First-principles data

HSE06 on r2SCAN geometries predicts that an O atom (bonded to 4 In; 3.12 Å from the defect) at interstitial H (charge -1; as a hydroxyl; nearest metals In at 2.5 Å, In at 2.7 Å, In at 2.8 Å, In at 2.9 Å and In at 2.9 Å) in amorphous In2O3 (remark: such values missed their lab check; a learned potential made the glass; it may ionize in a larger cell; metals trap two of the electrons, and in HSE06 such forms are almost never as stable as charge +1; includes a lasting rearrangement of the glass; the sign means little, as η is near 1) has an oxygen-17 quadrupolar coupling C_Q of 1.87 MHz. rev-vdW-DF2 predicts that an ordered monolayer of the carboxylic acid C12H24O2 (R-COOH → RCOO* + ½ H2, R = undecyl) on unmodified RuAl (110) surface (molecular coverage 3.19 nm⁻², 2 per periodic cell) (remark: this kind of calculation missed its lab check; r2SCAN+rVV10's magnetism here may be an artefact; such tilts were far too large) has a mean chain tilt from the substrate normal of 56.5 °.